Within PBEsol, the band of the rock of CH3 bonded to C (mixed with the twist of CH2 bonded to C and Zn; the lower in wavenumber of 2 such; 2 modes per cell) at the reacting site after the step O-H* + ZnEt2 → O-ZnEt* + C2H6 on amorphous InGaZnO4 with 6.9 OH per nm² (1.2 nm² cell) (remark: not checked against measurements; one small patch, and a learned potential made the glass; the product may have lower forms) is found to have an infrared intensity (per cell, field normal to the surface) of 1.3 km/mol.

Within PBEsol, the band of the scissor of NH2 bonded to Hf and Si (mixed with the scissor of NH2 bonded to Si; 2 modes per cell) at the reacting site after the step N-H* + HfCl4 → N-HfCl3* + HCl on α-cristobalite SiO2(101) slab bearing 4.9 NH2 per square nanometer of surface (lateral cell size 1.6 nm²) (remark: not checked against measurements; one of several forms of this termination; the product may have lower forms; rough, from few k-points) is found to have an infrared intensity (per cell, summed over both in-plane directions) of 21 km/mol.

The band of the antisymmetric Ge-H stretch of GeH3 bonded to Ge (2 modes per cell) at the reacting site after the step GeH4(g) → GeH3* + H* (at the two atoms of one dimer (bare Ge and bare Ge)) on bare Ge(001)-2×1 (lateral cell size 2.6 nm²) was studied in PBEsol (remark: not checked against measurements; the product may have lower forms), where its infrared intensity (per cell, field normal to the surface) equals 11 km/mol.

The band of the Si-H stretch of SiH2 bonded to Ge and Si (2 modes per cell) at the reacting site after the step Si2H6(g) → Si2H5* + H* (at two bonded surface atoms (bare Si and bare Ge)) on Si(110) slab with H atoms on the remaining surface sites (lateral cell size 1.3 nm²) was studied in PBEsol (remark: not checked against measurements; the product may have lower forms; rough, from few k-points), where its infrared intensity (per cell, summed over both in-plane directions) equals 140 km/mol.

Within r²SCAN+rVV10, the band of the antisymmetric N-C stretch of CH3 bonded to N (mixed with the rock of CH3 bonded to N; the higher in wavenumber of 2 such; one mode per cell) at the reacting site after the step SiMe3(NMe2) → SiMe3* + NMe2* on pristine Cu(111) slab (lateral cell size 0.9 nm²) (remark: not checked against measurements; the product may have lower forms) is found to have an infrared intensity (per cell, field normal to the surface) of 0.0 km/mol.

Within PBEsol, the band of the Si-N stretch of NH2 bonded to Si (mixed with the motion of the slab's own bonds; 6 modes per cell) at the reacting site after the step N-H* + MoF6 → N-MoF5* + HF on β-Si3N4(0001) with 6.0 NH2 and 6.0 NH per nm² (1.5 nm² cell) (remark: not checked against measurements; other bonds also changed, which the equation doesn't show; the product may have lower forms) is found to have an infrared intensity (per cell, field normal to the surface) of 60 km/mol.

Within PBEsol, the band of the rock of CH3 bonded to N (the lower in wavenumber of 2 such; 3 modes per cell) at the reacting site after the step SiMe3(NMe2) → SiMe3* + NMe2* on adsorbate-free GaAs(110) (lateral cell size 1.4 nm²) (remark: not checked against measurements; the product may have lower forms; rough, from few k-points) is found to have an infrared intensity (per cell, summed over both in-plane directions) of 16 km/mol.

The band of the bend of SH bonded to Hf and Zn (the 3rd highest in wavenumber of 4 such; one mode per cell) at the reacting site after the step S-H* + HfCl4 → S-HfCl3* + HCl on zinc-blende ZnS(110) with 1 ML of H2S (one per surface Zn), one-third dissociated into SH and H (lateral cell size 1.2 nm²) was studied in PBEsol (remark: not checked against measurements; the product may have lower forms; rough, from few k-points), where its infrared intensity (per cell, summed over both in-plane directions) equals 16 km/mol.

The band of the symmetric Ga-C stretch of CH3 bonded to Ga (one mode per cell) at the reacting site after the step GaMe3 → GaMe2* + Me* on bare Ir(111) (1.0 nm² cell) was studied in rev-vdW-DF2 (remark: not checked against measurements; the product may have lower forms), where its infrared intensity (per cell, field normal to the surface) equals 1.9 km/mol.

Within rev-vdW-DF2, the band of the rock of CH3 bonded to Si (mixed with the antisymmetric Si-C stretch of CH3 bonded to Si; the 2nd highest in wavenumber of 3 such; 2 modes per cell) at the reacting site after the step SiMe3(NMe2) → SiMe3* + NMe2* on Mo(110)-(2×1)-O with O in threefold hollows at half-monolayer coverage (lateral cell size 1.1 nm²) (remark: not checked against measurements; the product may have lower forms) is found to have an infrared intensity (per cell, field normal to the surface) of 6.4 km/mol.

The band of the C-H stretch of CH3 bonded to N (3 modes per cell) at the reacting site after the step C-H* + Hf(NMe2)4 → C-Hf(NMe2)3* + HNMe2 on (111)-oriented diamond with hydrogen termination (one H per topmost C) (lateral cell size 0.9 nm²) was studied in r²SCAN+rVV10 (remark: not checked against measurements; the product may have lower forms), where its infrared intensity (per cell, field normal to the surface) equals 0.2 km/mol.

Within r²SCAN+rVV10, the band of the torsion of CH3 bonded to C (the higher in wavenumber of 2 such; one mode per cell) at the reacting site after the step SiH3(NiPr2) → SiH3* + NiPr2* on pristine Ru(0001) slab (lateral cell size 1.0 nm²) (remark: not checked against measurements; the product may have lower forms) is found to have an infrared intensity (per cell, field normal to the surface) of 0.5 km/mol.

Within r²SCAN+rVV10, the band of the antisymmetric Al-O stretch of O bonded to three Al (one mode per cell) at the reacting site after the step O-SiMe3* + AlMe3 → O-AlMe2* + SiMe4 (earlier: SiMe3(NMe2) binds at O-H and loses NMe2 as HNMe2) on hydroxylated α-Al2O3(0001), with 15.3 bridging OH per nm² (1.4 nm² cell) (remark: not checked against measurements; the product may have lower forms) is found to have an infrared intensity (per cell, field normal to the surface) of 100 km/mol.

Within rev-vdW-DF2, the band of the symmetric N-H stretch of hydrogen-bonded NH2 bonded to Al (2 modes per cell) at the reacting site after the step N-H* + N-Hf(NH2)3* → (N)2Hf(NH2)2* + NH3 (earlier: HfCl4 binds at N-H and loses Cl as HCl, then NH3 replaces the grafted group's Cl with NH2, releasing HCl (three times)) on AlN(10-10) fully covered with Al–NH2 and N–H groups (one adsorbate per top-layer Al or N) (lateral cell size 0.9 nm²) (remark: not checked against measurements; the product may have lower forms) is found to have an infrared intensity (per cell, field normal to the surface) of 16 km/mol.

The band of the rock of CH3 bonded to N (the lower in wavenumber of 2 such; 3 modes per cell) at the reacting site after the step SiMe3(NMe2) → SiMe3* + NMe2* on bare InP(110) (1.5 nm² cell) was studied in PBEsol (remark: not checked against measurements; the product may have lower forms), where its infrared intensity (per cell, field normal to the surface) equals 0.9 km/mol.